Simulation summary

Compound	Case	Functional	Remark	Result
SiH2(SiH3)-H + F⁻ (aqueous Si-H cleavage, Si cluster model)	3 extra explicit H2O, [etchant] = 1 M, associative pathway	ωB97M-V/SMD//B3LYP-D4	this method missed its lab check	free energy of the pre-reaction complex with respect to the isolated reactants at 25 °C 28.9 kJ mol⁻¹; relative Gibbs energy of TS1 (Si-F formation, 25 °C, separated reactants taken as zero) 59.3 kJ mol⁻¹; G(adduct intermediate) − G(separated reactants) at 25 °C 56.6 kJ mol⁻¹; ΔG_TS2 (Si-H breaking + H transfer, T = 25 °C, relative to the free reactants) 114.1 kJ mol⁻¹; Gibbs free energy of the product complex relative to the separated reactants at 25 °C -15.4 kJ mol⁻¹
aqueous oxidation of the Si-Si bond of Si(OSiH3)(SiH3)(OH)-SiH3 (a cluster model of silicon with oxygen) by HO2⁻	explicit solvation by 3 extra waters, 1 molar etchant, oxidation in more than one elementary step	LC-ωPBE-D3(BJ)/SMD//B3LYP-D4	this method missed its lab check	free energy of the pre-reaction complex with respect to the isolated reactants at 25 °C -15.8 kJ mol⁻¹; relative Gibbs energy of TS1 (Si-O formation, 25 °C, separated reactants taken as zero) 18.9 kJ mol⁻¹; G(adduct intermediate) − G(separated reactants) at 25 °C 1.6 kJ mol⁻¹; Gibbs free energy change from the separate reactants to transition state 2 (Si–O bond formation, Si–Si and O–O bond rupture, H transfer) at 25 °C 36.8 kJ mol⁻¹; Gibbs free energy of the product complex relative to the separated reactants at 25 °C -554.0 kJ mol⁻¹